DFT results

formula & space group & system & theory & remark & result \\
\hline
C substituting for Si at the (111) twin boundary in MnP-type NiSi & - & one solute atom per 1.14 nm² & RPBE & not checked against measurements; the cut leaves faces that lie above the crystal's plain ones & ΔW_sep per solute atom (Rice-Wang), as-cleaved solute site, negative for embrittlement -0.08 eV \\
single gas-phase pair of neutral Ru and Ba atoms & - & lowest-energy state found, separate α and β spatial orbitals & scalar-relativistic LDA & unlike r2SCAN's & number of unpaired electrons (nα − nβ) at r = 0.7 Å 2 \\
an isolated pair of neutral Be and La atoms & - & lowest electronic state found, relative to the separate atoms & scalar-relativistic Hartree-Fock & not checked against measurements & E_int at R = 0.9 Å 83.59 eV; E_int at R = 1 Å 57.43 eV; E_int at R = 1.1 Å 39.36 eV; E_int at R = 1.2 Å 26.87 eV; E_int at R = 1.3 Å 18.42 eV; E_int at R = 1.4 Å 12.82 eV \\
w-Al₀.₆₇Sc₀.₃₃N:Lu with Lu at 16.7% of cation sites & - & zero pressure, one Al₂₄Sc₁₆Lu₈N₄₈ SQS, single-domain state & r2SCAN & the same calculation in r2SCAN+rVV10 missed its lab check & piezoelectric strain constant d33 46.6 pm/V; piezoelectric strain constant d31 -16.7 pm/V; piezoelectric strain constant d15 -1.7 pm/V; effective d33,f of a film clamped by its substrate, along c 18.76 pm/V \\
a-GaZnO (Ga:Zn = 2:1) & - & O atom (bonded to 3 Ga; to 2 Ga and 1 Zn without the defect; 1.63 Å from the defect) at an O vacancy (charge +2; the missing O was bonded to 3 Ga; nearest metals Ga at 2.0 Å, Ga at 2.2 Å, Ga at 2.4 Å, Zn at 3.1 Å and Ga at 3.1 Å) & r2SCAN & not checked against measurements; a learned potential made the glass; without the cell's charged background, about 0.2 eV higher per unit of positive charge; with the core hole its sign may differ & O 1s binding energy shift without final-state effects, relative to the O average in the defect-free film 0.85 eV; O 1s binding energy shift in the initial-state approximation, relative to the same atom without the defect 1.17 eV \\
AlH(CH₃)₂Br* + TiBr₃* ⟶ Al(CH₃)₂Br* + TiHBr₃* step at the Al-terminated γ-TiAl (110) slab & - & - & optB88-vdW//rev-vdW-DF2 & this method puts whole depositions too far uphill; a bond is so stretched that an adsorbate may be little more than its pieces & reaction energy relative to isolated adsorbed species, without coadsorbate interactions -0.48 eV \\
free-standing (010) nanosheet of β-Ga₂O₃ (C2/m) containing 10 layers of cations & - & planes indexed using lattice constants 12.2, 3.0, 5.8 Å, after adsorption of 3 HCl on each face of the 69 Å² cell & r2SCAN+rVV10 & not checked against measurements; sensitive to the arrangement of H & effective co-ordination number of cation layer 1, counting inwards from the face whose vacuum level is higher 4.1; effective co-ordination number of cation layer 2, counting inwards from the face whose vacuum level is higher 4.7; effective co-ordination number of cation layer 3, counting inwards from the face whose vacuum level is higher 4.9; effective co-ordination number of cation layer 4, counting inwards from the face whose vacuum level is higher 4.9; effective co-ordination number of cation layer 5, counting inwards from the face whose vacuum level is higher 4.9; effective co-ordination number of cation layer 6, counting inwards from the face whose vacuum level is higher 4.9 \\
Ta & Im3̄m & exchange of a solute Zr atom with a neighboring Ta vacancy, jump vector (0.5, 0.5, 0.5) in fractional coordinates, jump length 2.86 Å & LAK + a wind-force scattering model & the same calculation in r2SCAN missed its lab check; its sign is often wrong in transition metals & K (= Z*w·ρ, j ∥ jump direction, negative along the electron flow) 60 micro-ohm cm \\
gas-phase ion-pair dissociation e⁻ + ZrCl₃(NH₂) → ZrCl₂(NH₂)⁺ + Cl⁻ + e⁻ & - & - & r2SCAN-D4//ωB97X-D3(BJ) & not checked against measurements & thermochemical threshold at 0 K 8.50 eV \\
m-HfO₂ & - & point defect Mn_Hf, charge 0, spin 3/2, about C1 symmetry, nucleus: O with 1 Mn at 1.84 Å and 2 Hf at 2.09 to 2.15 Å, 1.84 Å from the atom with the most spin & r2SCAN on HSE06 geometries & in a test radical the isotropic part was over 25% off the all-electron value & isotropic ¹⁷O hyperfine constant A_iso -1.44 MHz; b(¹⁷O) in A∥ = a + 2b 4.30 MHz \\
gas-phase dissociation ZrCl3(OPh)⁺ → ZrCl3 + OPh⁺ & - & - & ωB97M-V//ωB97X-D3(BJ) & not checked against measurements & D(0 K) 4.29 eV \\
the reaction NH2* → NH* + H* on Rh(111) precovered with 7.9 NH per nm² & - & 1.01 nm² cell & harmonic transition-state theory on optB88-vdW//rev-vdW-DF2 & the same calculation in rev-vdW-DF2 missed its lab check on clean surfaces' barriers; the barrier may be too high, as the path starts above the reactants' lowest state & log10 of the backward rate constant in site⁻¹ s⁻¹ at 300 °C and unit coverages 6.2 \\
rutile-structured TiO₂ with Al-for-Ti and F-for-O substitutions (1 and 1, respectively, per 8-f.u. supercell) & - & most stable configuration found, (110)-oriented film coherently strained on MoO₂, P1 symmetry, axes of the ideal rutile cell with a ≤ b, monodomain, 0 K, fixed strain & LDA & the same calculation in r2SCAN+rVV10 missed its lab check; the cell is polar, so this may be a frozen ferroelectric's response; undoped rutile TiO2 comes out much too soft & lowest eigenvalue of ε(0) 44.0; middle eigenvalue of the static dielectric tensor 46.5; static dielectric constant κ along the highest-permittivity principal axis 79.6 \\
gaseous SnCl3(OCH2CF3) & - & name: trichloro(2,2,2-trifluoroethoxo)tin & binary-encounter-Bethe (BEB) theory on Hartree-Fock orbitals with an ωB97M-V threshold & not checked against measurements & total EI cross section (100 eV) 18.7 Å²; total EI cross section (200 eV) 15.6 Å²; total EI cross section (500 eV) 9.51 Å²; total EI cross section (1000 eV) 5.87 Å² \\
a-InGaO (In:Ga = 1:1) & - & O atom (bonded to 1 In and 2 Ga; 3.76 Å from the defect) at interstitial H (charge -1; as a hydroxyl; nearest metals Ga at 2.4 Å, Ga at 2.5 Å, In at 2.7 Å, In at 2.7 Å and Ga at 2.7 Å) & r2SCAN & not checked against measurements; a learned potential made the glass; metals trap two of the electrons, and in HSE06 such forms are almost never as stable as charge +1; includes a lasting rearrangement of the glass; without the cell's charged background, about 0.2 eV higher per unit of positive charge; with the core hole its sign may differ & O 1s binding energy shift without final-state effects, relative to the O average in the defect-free film 0.13 eV; O 1s binding energy shift in the initial-state approximation, relative to the same atom without the defect 0.07 eV \\
tetragonal (P4mm) PbTiO₃(001) sandwiched between SrO-terminated SrNbO₃(001) electrodes under short-circuit conditions & - & 17 cation planes thick, ending in TiO2, cubic perovskite SrNbO3 strained to fit the film, abrupt single-domain model, planes counted from the interface that the polarization points away from & r2SCAN+rVV10 & not checked against measurements & average cation charge from Bader analysis in cation layer 7 2.28 e; average cation charge from Bader analysis in cation layer 8 1.43 e; average cation charge from Bader analysis in cation layer 9 2.28 e; average cation charge from Bader analysis in cation layer 10 1.43 e; average cation charge from Bader analysis in cation layer 11 2.28 e; average cation charge from Bader analysis in cation layer 12 1.42 e \\
amorphous HfO2 on amorphous SiO2 & - & model's 56 O atoms bonded to two Si in the amorphous SiO2 in a stack & PBEsol on HSE06 geometries & atoms' shifts narrowly missed their lab check; one small model of the interface; includes this model's interface dipole & mean initial-state O 1s binding energy shift relative to the average in the amorphous HfO₂ interior 0.09 eV; minimum initial-state O 1s core-level shift relative to the mean line inside the amorphous HfO₂ -0.28 eV; highest initial-state O 1s binding energy shift with respect to the average inside the a-HfO₂ 0.58 eV \\
NbS & P6̄m2 & - & RPBE + Boltzmann transport & the same calculation in r2SCAN missed its lab check & phonon-limited electrical resistivity along a at 295 K 25.2 micro-ohm cm; electron-phonon resistivity at 295 K along [001] 14.1 micro-ohm cm; direction-averaged phonon-limited resistivity at 295 K 19.9 micro-ohm cm \\
the gas-phase dissociation Zn(OH)(iPr-amd)⁻ → Zn(OH)⁻ + iPr-amd & - & iPr-amd: N,N'-diisopropylacetamidinato & ωB97M-V//ωB97X-D3(BJ) & not checked against measurements; the ion is at best metastable; a dipole-bound anion wouldn't show in this basis & D(0 K) 1.94 eV \\
TiCl4 adsorbed on Si-terminated C54-TiSi2(111) precovered with 10.3 Cl per nm² & - & 1.36 nm² cell & RPBE//rev-vdW-DF2 & may include a further rebuilding of the surface; a rough estimate, and no saddle; the path's top lies elsewhere & E_pen through the adlayer (relative to the gas phase) 1.90 eV \\
reaction Al(CH3CH(CH2)CH3)2(Me-amd)* → Al(CH3CH(CH2)CH3)2* + Me-amd* on Al-terminated RuAl(100) & - & Me-amd: N,N'-dimethylacetamidinate & r2SCAN+rVV10//rev-vdW-DF2 & the same calculation in rev-vdW-DF2 missed its lab check; no saddle was found on the path & Ea along the proposed path (from the adsorbed reactant) 0.42 eV; Ea,app along the proposed path (gas-phase reactant as reference) -1.52 eV \\
gaseous EtCp⁺ & - & triplet, cation of: ethylcyclopentadienyl radical & PBE0-D3(BJ)//ωB97X-D3(BJ) & the singlet is spin-contaminated, so the true gap may differ much; a ground state's spin is unsure & singlet–triplet splitting ΔEST (singlet minus triplet, no ZPE) 0.05 eV \\
O-deficient t-Hf₀.₂₅Zr₀.₇₅O₂ (P42/nmc) with 1.56% of O sites vacant and uncompensated & - & unstressed, disorder represented by a single Zr₂₄Hf₈O₆₃ quasirandom cell & HSE06 on r2SCAN+rVV10 geometries & the same calculation in r2SCAN+rVV10 missed its lab check & energy relative to the polar orthorhombic Pca2_1 phase 39.6 meV per formula unit \\
quartz (SiO₂) & P3₂21 & point defect Feᵢ, total magnetization (μB): 3 for q = -1, 2 for q = -2, metastable minimum for q = -2 & HISS & - & total mass-weighted distortion ΔQ (-1/-2) 12.28 amu^½ Å; max. atomic displacement, -1/-2 0.85 Å \\